With HSE06-D3//r2SCAN+rVV10, we obtain for AlMe2Cl adsorbed on amorphous Al2O3 with 7.2 OH per nm² (coverage 0.90 per nm², intact) (remark: not checked against measurements; one small patch, and a learned potential made the glass; counts from the monomer, though the vapour can be largely dimers; the surface is metastable, as it has a lower form; a bond of the surface opens) an adsorption energy (negative if bound) of -2.32 eV.

Calculations on GaMe3 adsorbed on fluorinated rutile TiO2(110), with 5.2 terminal F and 5.2 bridging F per nm² (adsorbed as the whole molecule, 0.87 per square nanometre) with rev-vdW-DF2//r2SCAN+rVV10 (remark: not checked against measurements; the gap nearly closes, so it's sensitive to the cell and method; depends on the slab's thickness; the surface is metastable, as it has a lower form; at best metastable, as a reacted form is lower in r2SCAN+rVV10) yield an adsorption energy (negative if bound) of -0.38 eV.

With rev-vdW-DF2//r2SCAN+rVV10, we obtain for WCl<sub>5</sub> on Si(100)-(2×1) with each dimer atom capped by a single H (adsorbed as the whole molecule, 0.85 per square nanometre) (remark: not checked against measurements) an adsorption energy (negative if bound) of -0.74 eV.

With RPBE-D3//r2SCAN+rVV10, we obtain for the N<sub>2</sub>H<sub>4</sub>–graphene adsorption complex (freestanding sheet) (adsorbed as the whole molecule, 0.77 per square nanometre) an adsorption energy (negative if bound) of -0.23 eV.

With r2SCAN+rVV10//rev-vdW-DF2, we obtain for surface-bound Si<sub>3</sub>H<sub>8</sub> on silicon-terminated tetragonal WSi<sub>2</sub>(112) (remark: the same calculation in rev-vdW-DF2 missed its lab check) an adsorption energy (negative if bound) of -0.52 eV and a formation energy (against SiH4(g) and H2(g)) of -0.34 eV.

With optB88-vdW//rev-vdW-DF2, we obtain for Ru(10-11) with adsorbed CH<sub>3</sub>CH<sub>2</sub>CHCH<sub>2</sub> (remark: the same calculation in rev-vdW-DF2 missed its lab check) an adsorption energy (negative if bound) of -1.63 eV and a formation energy (against CH4(g) and H2(g)) of 1.80 eV.

With rev-vdW-DF2, we obtain for AlH(N(CH3)2)2 adsorbed on Al-terminated RuAl(100) (remark: this method missed its lab check) an adsorption energy (negative if bound) of -3.33 eV and a formation energy (against Al(s), CH4(g), NH3(g) and H2(g)) of 0.32 eV.

With r2SCAN+rVV10, we obtain for AlCl3 adsorbed on hydroxylated β-Ga2O3(010), with 5.8 terminal OH and 5.8 bridging OH per nm² (coverage 0.73 per nm², intact) (remark: not checked against measurements; counts from the monomer, though the vapour can be largely dimers; at best metastable, as a reacted form is lower in r2SCAN+rVV10) an adsorption energy (negative if bound) of -2.66 eV.

With rev-vdW-DF2//r2SCAN+rVV10, we obtain for TiCl<sub>4</sub> adsorbed on OH-terminated amorphous InGaZnO<sub>4</sub> (6.9 OH nm⁻²) (adsorbed as the whole molecule, 0.86 per square nanometre) (remark: not checked against measurements; one small patch, and a learned potential made the glass; the surface is metastable, as it has a lower form; a bond of the surface opens) an adsorption energy (negative if bound) of -1.92 eV.

With RPA+rSE@PBEsol//r2SCAN+rVV10, we obtain for SiCl<sub>4</sub> adsorbed on monolayer MoS<sub>2</sub> (freestanding) (adsorbed as the whole molecule, 0.72 per square nanometre) (remark: not checked against measurements) an adsorption energy (negative if bound) of -0.38 eV.

Calculations on NO adsorbed on the (010) surface of ScSi with mixed Sc/Si termination (lattice parameters c < a < b) with RPBE//rev-vdW-DF2 (remark: the same calculation in rev-vdW-DF2 missed its lab check) yield an adsorption energy (negative if bound) of -2.65 eV and a formation energy (against NH3(g), H2O(g) and H2(g)) of 1.44 eV.

Calculations on SiH3(NMe2) adsorbed on hydroxylated bixbyite In2O3(111), with 3.4 bridging OH per nm² (adsorbed as the whole molecule, 0.56 per square nanometre) with ωB97M-V//r2SCAN+rVV10 (remark: not checked against measurements; a bond of the surface opens) yield an adsorption energy (negative if bound) of -1.45 eV.

With r2SCAN+rVV10, we obtain for Zr(NMe2)4 adsorbed on Si0.5Ge0.5(100), with OH on each dimer's Si and H on its Ge, on alternate sides of the row (coverage 0.82 per nm², intact) (remark: not checked against measurements; one random arrangement of the alloy; at best metastable, as a reacted form is lower in r2SCAN+rVV10) an adsorption energy (negative if bound) of -1.25 eV.

With r2SCAN+rVV10, we obtain for SiMe3(NEt2) adsorbed on TiN(111), with a full layer of NH in the places of the next N (coverage 1.08 per nm², intact) (remark: not checked against measurements; an idealized termination) an adsorption energy (negative if bound) of -0.71 eV.

With r2SCAN+rVV10, we obtain for Si<sub>2</sub>Cl<sub>6</sub> on unpassivated InP(110) (adsorbed as the whole molecule, 0.68 per square nanometre) (remark: this method missed its lab check; at best metastable, as a reacted form is lower in r2SCAN+rVV10) an adsorption energy (negative if bound) of -1.14 eV.

Calculations on SiH2F2 adsorbed on Si-terminated ZrSi2(021) (axes c < a < b) with RPBE//rev-vdW-DF2 (remark: the same calculation in rev-vdW-DF2 missed its lab check) yield an adsorption energy (negative if bound) of 0.16 eV and a formation energy (against HF(g), SiH4(g) and H2(g)) of -2.06 eV.